DFT results

InZrSc2(100) slab in I4/mmm, No. 139, 6.6 Å thin film / vdW-DF-cx / work function 3.47 eV
La2CrAl3 in P63/mmc, (10-10) surface, 9.9 Å film / r2SCAN / work function 2.78 eV
NbPt in Pmma, (100) surface, 9.2 Å film / GAM / work function 4.53 eV
TaZr3Te8 in R-3m, No. 166, ultrathin sheet, 2 layers thick / HSE06+D3(BJ) / work function 4.71 eV
WPt5Zn4 in P4/mmm, (101) surface, 5.5 Å film / HSE03 / work function 4.80 eV
SrMgSn in Pnma, (100) surface, 16.2 Å film / PBEsol / work function 4.20 eV
Bi2NiAu(10-10) slab in P-3m1, No. 164, 11.3 Å thin film / vdW-DF3-opt1 / work function 4.32 eV
AlYC(110) slab in Cmcm, No. 63, 9.7 Å thin film / HISS / work function 3.15 eV
Sn3Rh2IrSc3(10-10) slab in P-62m, No. 189, 12.8 Å thin film / HSE06 / work function 4.15 eV
Sn2Lu(001) slab in Cmcm, No. 63, 4.3 Å thin film / r2SCAN / work function 3.73 eV
TiW in Cmme, (110) surface, 7.7 Å film / BEEF-vdW / work function 4.03 eV
SnRh2Y(100) slab in I4/mmm, No. 139, 11.1 Å thin film / LDA / work function 3.90 eV